Simulation summary

crystal  symmetry  case  method  monolayer VBM S(p) fraction [%]  proportion of arsenic s states at the bottom of the conduction band of a free-standing single layer [%]  As p-orbital character of the CBM in the freestanding monolayer [%]  proportion of oxygen s states at the bottom of the conduction band of a free-standing single layer [%]  O p-orbital character of the CBM in the freestanding monolayer [%]  proportion of sulfur s states at the bottom of the conduction band of a free-standing single layer [%]
As2OS2  P-1  orbitals: As O S  r²SCAN+rVV10  49  7  50  0.00  0.00  4